DFT results

- ZrCrP (I4/mmm): r2SCAN optical absorption per unit volume of a small spherical particle in water between 400 and 700 nm 13 μm²/μm³, optical absorption per unit volume of a small spherical particle in water between 700 and 1350 nm 4.3 μm²/μm³
- CsHg2PuCl8 (P-1, triclinic): r²SCAN+rVV10 cell volume per atom 30 Å^3/atom
- Ag2CdP2S6 (C2/c, monoclinic): r²SCAN+rVV10 shifted to the HSE06 gap direct absorption edge (α = 1 μm⁻¹) 3.46 eV, theoretical optical absorption onset relative to Eg 0.54 eV, direct absorption edge (α = 10 μm⁻¹) 3.90 eV, 589 nm absorption coefficient due to k-conserving transitions 0.00 per μm, ideal solar cell efficiency for a 0.5 μm thick absorber with direct absorption only 2.1 %
- Er4Ni13C4 (Cmmm, orthorhombic): r2SCAN free-carrier plasma frequency 2.05 eV, root mean square (RMS) electron velocity on the Fermi surface 2.03 ×10⁵ m/s, ρλ 26.4 ×10⁻¹⁶ Ω m², minimum unscreened plasma frequency 1.83 eV, largest intraband plasma frequency 2.17 eV, ρλ along the most favorable axis 24.4 ×10⁻¹⁶ Ω m²
- C20H20AgF6N4P (I-4, tetragonal): r²SCAN+rVV10 Ag 4d orbital occupancy per atom 9.9, occupied Ag 4d band centre relative to the VBM -1.72 eV, C 2p orbital occupancy per atom 2.9, occupied C 2p band centre relative to the VBM -5.56 eV, P 3p orbital occupancy per atom 0.8, occupied P 3p band centre relative to the VBM -8.48 eV
- K2NaHgF6 (P21/c): r2SCAN spontaneous magnetization 0.072 T
- AgSiTeO6 (C2/c, monoclinic): r2SCAN energy above the ground-state hull 69 meV/atom, cohesive energy of the solid 4.40 eV/atom, theoretical density 5.84 g/cm3, formation energy per atom including spin-orbit coupling -1.414 eV/atom
- V11Ir (Immm, orthorhombic): r2SCAN density of states at the Fermi energy 1.16 per eV per atom